Q: What does r²SCAN give for Co₄Ni₃(100) surface (space group No. 71) (4.9 Å thin film)?
A: The average nearest-neighbour interatomic distance is 2.363 angstrom, the film thickness t from the outermost nuclear positions is 3.519 angstrom and the closest atom–atom distance is 2.325 angstrom.

Task: estimate the r²SCAN result for Ag₅Cu(112̄0) surface (space group No. 164) (8.5 Å thin film).
Answer: average nearest-neighbour interatomic distance 2.697 angstrom, film thickness t from the outermost nuclear positions 7.200 angstrom and closest atom–atom distance 2.432 angstrom

Task: estimate the HSE06 result for ordered In₀.₅Al₀.₅P(110) surface (space group No. 122) (6.0 Å thin film).
Answer: average nearest-neighbour interatomic distance 2.378 angstrom, film thickness t from the outermost nuclear positions 4.598 angstrom and closest atom–atom distance 2.308 angstrom

Task: estimate the r²SCAN result for AuZn₂Zr(110) surface (space group No. 225) (6.7 Å thin film).
Answer: average nearest-neighbour interatomic distance 2.713 angstrom, film thickness t from the outermost nuclear positions 5.071 angstrom and closest atom–atom distance 2.650 angstrom

Q: What does r²SCAN give for Al₂As₂GaP(001) surface (space group No. 71) (17.0 Å thin film)?
A: The average nearest-neighbour interatomic distance is 2.521 angstrom, the film thickness t from the outermost nuclear positions is 15.27 angstrom and the closest atom–atom distance is 2.366 angstrom.

Task: estimate the r²SCAN result for the (10-11) surface of V2WMo2 (space group R-3m) (7.2 Å film).
Answer: average nearest-neighbour interatomic distance 2.523 angstrom, film thickness t from the outermost nuclear positions 6.141 angstrom and closest atom–atom distance 2.491 angstrom

Q: What does HSE06 give for Ag₂GeTe₃(110) surface (space group No. 36) (19.8 Å thin film)?
A: The average nearest-neighbour interatomic distance is 2.627 angstrom, the film thickness t from the outermost nuclear positions is 18.51 angstrom and the closest atom–atom distance is 2.484 angstrom.

Q: What does r²SCAN give for GaNi₆Zn₈(101̄1) surface (space group No. 148) (11.1 Å thin film)?
A: The average nearest-neighbour interatomic distance is 2.381 angstrom, the film thickness t from the outermost nuclear positions is 9.753 angstrom and the closest atom–atom distance is 2.299 angstrom.

Task: estimate the HSE06 result for the (100) surface of FrK2NbO4 (space group I-42m) (16.2 Å film).
Answer: average nearest-neighbour interatomic distance 2.197 angstrom, film thickness t from the outermost nuclear positions 14.80 angstrom and closest atom–atom distance 1.827 angstrom

Q: What does r²SCAN give for the (100) surface of Sr2InSn (space group P21/m) (12.5 Å film)?
A: The average nearest-neighbour interatomic distance is 3.175 angstrom, the film thickness t from the outermost nuclear positions is 10.54 angstrom and the closest atom–atom distance is 2.916 angstrom.

Q: What does r²SCAN give for the (101) surface of Ti5AlSb2 (space group I4/mcm) (4.6 Å film)?
A: The average nearest-neighbour interatomic distance is 2.694 angstrom, the film thickness t from the outermost nuclear positions is 3.432 angstrom and the closest atom–atom distance is 2.561 angstrom.

Q: What does PBEsol give for a thin (001)-oriented layer of CuNiTe (thickness t ≈ 12 Å (ordered-cell indices), Fe substitution at the outermost Cu sites)?
A: The average nearest-neighbour interatomic distance is 2.519 angstrom, the distance between the outermost atomic planes is 9.386 angstrom and the distance from a substituent to the closest unsubstituted atom of the slab is 2.444 angstrom.

Q: What does r²SCAN give for Au₃Co₂Hf₃(101̄0) surface (space group No. 189) (12.0 Å thin film)?
A: The average nearest-neighbour interatomic distance is 2.615 angstrom, the film thickness t from the outermost nuclear positions is 10.42 angstrom and the closest atom–atom distance is 2.493 angstrom.

Task: estimate the r²SCAN+D3(BJ) result for a sheet of 4H-PbI2 (space group P63mc) (3 layers).
Answer: average nearest-neighbour interatomic distance 3.243 angstrom, distance between the outermost atomic planes 17.90 angstrom and average layer-to-layer distance 7.076 angstrom

Task: estimate the HSE06 result for Mg₅O₆Zn(110) surface (space group No. 115) (7.9 Å thin film).
Answer: average nearest-neighbour interatomic distance 1.895 angstrom, film thickness t from the outermost nuclear positions 5.883 angstrom and closest atom–atom distance 1.820 angstrom

Q: What does r²SCAN give for ScTe(110) surface (space group No. 129) (14.1 Å thin film)?
A: The average nearest-neighbour interatomic distance is 2.861 angstrom, the film thickness t from the outermost nuclear positions is 12.12 angstrom and the closest atom–atom distance is 2.785 angstrom.

Task: estimate the PBEsol result for Ba₂CoN₂(010) surface (space group No. 12) (8.4 Å thin film).
Answer: average nearest-neighbour interatomic distance 2.111 angstrom, film thickness t from the outermost nuclear positions 5.639 angstrom and closest atom–atom distance 1.787 angstrom

Task: estimate the PBEsol result for the (010) surface of InAlSe2 (space group Cc) (8.7 Å film).
Answer: average nearest-neighbour interatomic distance 2.473 angstrom, film thickness t from the outermost nuclear positions 7.450 angstrom and closest atom–atom distance 2.336 angstrom

Task: estimate the PBEsol result for AgCsSe₄(001) surface (space group No. 19) (13.9 Å thin film).
Answer: average nearest-neighbour interatomic distance 2.616 angstrom, film thickness t from the outermost nuclear positions 11.71 angstrom and closest atom–atom distance 2.381 angstrom

Q: What does r²SCAN give for AlFe₃Y₂(101̄0) surface (space group No. 194) (8.9 Å thin film)?
A: The average nearest-neighbour interatomic distance is 2.665 angstrom, the film thickness t from the outermost nuclear positions is 7.850 angstrom and the closest atom–atom distance is 2.382 angstrom.

Task: estimate the PBEsol result for GaIn₆Sn₂(001) surface (space group No. 12) (10.1 Å thin film).
Answer: average nearest-neighbour interatomic distance 3.093 angstrom, film thickness t from the outermost nuclear positions 8.320 angstrom and closest atom–atom distance 2.979 angstrom

Q: What does r²SCAN give for HfMoZnZr(110) surface (space group No. 99) (4.8 Å thin film)?
A: The average nearest-neighbour interatomic distance is 2.697 angstrom, the film thickness t from the outermost nuclear positions is 2.414 angstrom and the closest atom–atom distance is 2.638 angstrom.

Q: What does r²SCAN give for Al₅Cu₄Rh(110) surface (space group No. 83) (9.3 Å thin film)?
A: The average nearest-neighbour interatomic distance is 2.502 angstrom, the film thickness t from the outermost nuclear positions is 8.233 angstrom and the closest atom–atom distance is 2.452 angstrom.

Q: What does PBEsol give for a (001) film of Mg5TiIr6 (about 13 Å thick ({110} on the underlying cubic axes), with Cd for the outermost Mg)?
A: The average nearest-neighbour interatomic distance is 2.611 angstrom, the distance between the outermost atomic planes is 11.96 angstrom and the distance from a substituent to the closest unsubstituted atom of the slab is 2.697 angstrom.

Q: What does HSE06+D3 give for a 2D form of ISY (space group No. 59) (2 layers thick)?
A: The average nearest-neighbour interatomic distance is 2.814 angstrom, the distance between the outermost atomic planes is 16.04 angstrom and the average layer-to-layer distance is 9.368 angstrom.

Q: What does r²SCAN give for the (110) surface of GaGe2Sb (space group I-42d) (10.4 Å film)?
A: The average nearest-neighbour interatomic distance is 2.511 angstrom, the film thickness t from the outermost nuclear positions is 9.181 angstrom and the closest atom–atom distance is 2.438 angstrom.

Q: What does r²SCAN give for CuSc₃(010) surface (space group No. 62) (4.3 Å thin film)?
A: The average nearest-neighbour interatomic distance is 2.549 angstrom, the film thickness t from the outermost nuclear positions is 3.189 angstrom and the closest atom–atom distance is 2.527 angstrom.

Q: What does r²SCAN give for CGe₂Si₇(112̄0) surface (space group No. 160) (5.6 Å thin film)?
A: The average nearest-neighbour interatomic distance is 2.216 angstrom, the film thickness t from the outermost nuclear positions is 4.604 angstrom and the closest atom–atom distance is 1.623 angstrom.

Q: What does r²SCAN give for Cr₄FeNb₅(101) surface (space group No. 123) (9.0 Å thin film)?
A: The average nearest-neighbour interatomic distance is 2.627 angstrom, the film thickness t from the outermost nuclear positions is 8.602 angstrom and the closest atom–atom distance is 2.510 angstrom.

Task: estimate the PBEsol result for CuGaMn(112̄0) surface (space group No. 187) (4.1 Å thin film).
Answer: average nearest-neighbour interatomic distance 2.533 angstrom, film thickness t from the outermost nuclear positions 2.467 angstrom and closest atom–atom distance 2.511 angstrom

Task: estimate the r²SCAN result for Ba₃LaS₄(010) surface (space group No. 13) (8.7 Å thin film).
Answer: average nearest-neighbour interatomic distance 2.969 angstrom, film thickness t from the outermost nuclear positions 6.423 angstrom and closest atom–atom distance 2.852 angstrom

Task: estimate the r²SCAN result for MgRh₄Sb₂Y(112̄0) surface (space group No. 166) (4.4 Å thin film).
Answer: average nearest-neighbour interatomic distance 2.616 angstrom, film thickness t from the outermost nuclear positions 2.785 angstrom and closest atom–atom distance 2.572 angstrom